Q: What does HISS give for a vacancy of Hf in HfO2 (Pca21) (net spin 0 μB at charge -2 and 1 μB at charge -3, in a metastable form at charge -3) (remark: one charge is never the lowest (negative U))?
A: The mass-weighted atomic displacement between the relaxed -2 and -3 charge states is 5.71 amu^½ Å and the peak atomic displacement for the -2/-3 charge-state pair is 1.05 Å.